First-principles data

SiO₂(101) (α-cristobalite, 4.9 single silanols/nm²), reaction O-Zr(MeCp)2(OMe)* + NH3 → O-Zr(MeCp)2(NH2)* + MeOH (co-reactant's ligand exchange; following O-H* + Zr(MeCp)2Me(OMe) → O-Zr(MeCp)2(OMe)* + CH4; the grafted Zr is bonded to one O of the surface), in-plane supercell area of 1.63 nm² by RPBE//r2SCAN+rVV10 (remark: r2SCAN+rVV10 missed its lab check on barriers) → activation energy from the adsorbed state 0.74 eV, E_TS relative to the separated reactants 0.54 eV, reverse barrier from an intermediate 0.45 eV, overall barrier E_b (biggest climb from any state to a downstream state, up to and including desorption) 0.74 eV